1. the gas-phase reaction Al(C2H5)2Cp → AlCp + CH3CH2CH2CH3: optB88-vdW//PBE0-D3(BJ) (remark: not checked against measurements) ΔrH(298 K) 11.4 kJ mol⁻¹
2. gas-phase reaction CH4 → CH3 + H: rev-vdW-DF2//PBE0-D3(BJ) ΔrH(298 K) 439.2 kJ mol⁻¹